Calculated properties

With r2SCAN+U shifted to the HSE06 gap, we obtain for In$_{2}$VF$_{4}$ (indium vanadium fluoride) in I4/mmm, No. 139 a calculated excess of the optical onset over the energy gap of 0.55 eV, a direct-transition absorption onset at α = 10 × 10⁴ cm⁻¹ of 3.80 eV, a coefficient of direct absorption for 589 nm light of 1.4 per μm and an ideal solar cell efficiency η (thickness L = 0.5 μm, direct absorption) of 19.6 %.
Calculations on CaHfNi4Si4 in P4/mmm with r²SCAN yield a ΔE$_{f}$ of -0.7 eV atom⁻¹.